Simulation summary

1. WTeSe, 2D form, +0.75% equibiaxial in-plane strain: LDA ionization energy 5.09 eV
2. SnS, 2D form: r2SCAN ionization energy 4.76 eV
3. CdI2, 2D form: PBE0@PBE ionization energy 7.29 eV
4. Sn3V2O8, 2D form, +2.4% equibiaxial in-plane strain: revPBE ionization energy 5.48 eV